Computed values

diamond (carbon), point defect Na_C, charge -2, spin 1/2, about C3v symmetry, nucleus: C with 4 C at 1.47 to 1.56 Å and 1 Na at 2.46 Å, 1.47 Å from the atom with the most spin, mean of 3 alike by DFT-HSE06 → principal ¹³C hyperfine coupling constant of smallest magnitude -22.9 MHz, ¹³C hyperfine principal value A2 (intermediate in magnitude) -23.3 MHz, largest-magnitude principal component of the carbon-13 HFC tensor -26.2 MHz, core polarisation term of the ¹³C isotropic HFCC 2.80 MHz
3C-carborundum (space group F-43m, cubic), point defect Mg_Si, 3C polytype, charge +1, spin 3/2, about Td symmetry, nucleus: C with 3 Si at 1.86 Å and 1 Mg at 2.13 Å, with the most spin, mean of 4 alike by DFT-HSE06 → principal ¹³C hyperfine coupling constant of smallest magnitude -1.96 MHz, ¹³C hyperfine principal value A2 (intermediate in magnitude) -1.96 MHz, largest-magnitude principal component of the carbon-13 HFC tensor 42.3 MHz, core polarisation term of the ¹³C isotropic HFCC -17.9 MHz
monoclinic hafnium dioxide (space group P2_1/c, monoclinic), nearest-neighbor Y_Hf–C_O pair, charge 0, spin 1/2, on the O site with 3 Hf at a mean 2.08 Å, about C1 symmetry, nucleus: C with 1 O at 1.47 Å, 2 Hf at 2.14 to 2.23 Å and 1 Y at 2.83 Å, part of the defect and with the most spin by DFT-HSE06 → principal ¹³C hyperfine coupling constant of smallest magnitude 11.1 MHz, ¹³C hyperfine principal value A2 (intermediate in magnitude) 17.2 MHz, largest-magnitude principal component of the carbon-13 HFC tensor 208 MHz, core polarisation term of the ¹³C isotropic HFCC -73.3 MHz
ordered Hf0.5Zr0.5O2 (space group Pc, monoclinic), nearest-neighbor F_O–C_O pair, polar orthorhombic phase, Hf and Zr in alternate (001) planes, charge -2, spin 1/2, on the O site with 1 Hf and 2 Zr at a mean 2.11 Å and the O site with 2 Hf and 2 Zr at a mean 2.19 Å, about C1 symmetry, nucleus: C with 2 Zr at 2.09 to 2.15 Å and 2 Hf at 2.12 to 2.14 Å, part of the defect, 4.67 Å from the atom with the most spin by DFT-HSE06 → principal ¹³C hyperfine coupling constant of smallest magnitude -0.16 MHz, ¹³C hyperfine principal value A2 (intermediate in magnitude) 0.21 MHz, largest-magnitude principal component of the carbon-13 HFC tensor -0.25 MHz, core polarisation term of the ¹³C isotropic HFCC 0.03 MHz
diamond cubic elemental silicon (space group Fd-3m, cubic), nearest-neighbor C_Si–Bi_Si pair, charge 0, spin 1/2, about C3v symmetry, nucleus: C with 3 Si at 1.93 Å and 1 Bi at 2.60 Å, part of the defect and with the most spin by DFT-HSE06 → principal ¹³C hyperfine coupling constant of smallest magnitude 94.4 MHz, ¹³C hyperfine principal value A2 (intermediate in magnitude) 94.4 MHz, largest-magnitude principal component of the carbon-13 HFC tensor 177 MHz, core polarisation term of the ¹³C isotropic HFCC -31.7 MHz
m-zirconium oxide, nearest-neighbor Sc_Zr–C_O pair, charge 0, spin 1/2, on the O site with 3 Zr at a mean 2.09 Å, about C1 symmetry, nucleus: C with 1 O at 1.41 Å, 3 Zr at 2.22 to 2.81 Å and 1 Sc at 2.30 Å, part of the defect and with the most spin by DFT-HSE06 (remark: this charge is never the stable one) → principal ¹³C hyperfine coupling constant of smallest magnitude 10.6 MHz, ¹³C hyperfine principal value A2 (intermediate in magnitude) 19.3 MHz, largest-magnitude principal component of the carbon-13 HFC tensor 191 MHz, core polarisation term of the ¹³C isotropic HFCC -67.8 MHz